Simulation summary

| Crystal | Space group | Case | Method | Result |
|---|---|---|---|---|
| NiPd₄Si₈Ti₃ | Pm, no. 6 | -0.5% uniaxial strain along [100] | PBE | volume 14.6 Å³/atom |
| F₈GePb₂Sn | P4mm, no. 99 | on the lattice of Ca2SnGeF8 | vdW-DF | calculated smallest direct gap 3.507 eV |